First-principles data

monoclinic Mg$_{3}$Cd$_{4}$S$_{6}$Se in Cm by DFT-HSE06 -> calculated widest gap near the Fermi level 2.566 eV, calculated gap between filled and empty levels 2.566 eV
tetragonal intermetallic Sc$_{2}$MoMn in P4mm, (110)-oriented surface, 4.3 Å film by DFT-HSE06 -> density of states within about 0.2 eV of the Fermi level 0.989 states/eV per atom
hexagonal Ti$_{2}$ZnN (titanium zinc nitride) in P6$_{3}$/mmc, Ti-site vanadium, 1 in 16 by DFT-HSE06 -> substitution energy 0.8 eV
rhombohedral ZnSb$_{2}$Te in R3m, neutral H at an interstitial site, 28-atom cell by DFT (LDA) -> calculated gap between filled and empty levels 0.000 eV
monoclinic H$_{6}$NC$_{2}$OCl in P2$_{1}$/m, N-site Si, 1 in 4 by r²SCAN+D3(BJ) -> calculated widest gap near the Fermi level 2.051 eV, calculated gap between filled and empty levels 1.645 eV
orthorhombic Ag$_{2}$ZnSnS$_{2}$Te$_{2}$ in Fmm2, neutral Ag-site vacancy, 32-atom cell, from the pure elements by DFT-r2SCAN -> formation energy 0.2 eV
BeZn3SeTe3 in Cm, (010) surface, 4.1 Å film by DFT-HSE06 -> calculated band gap 3.8 eV
Sr2Ca2Zn3 in R-3m by DFT-r2SCAN -> volume 31 Å³ per atom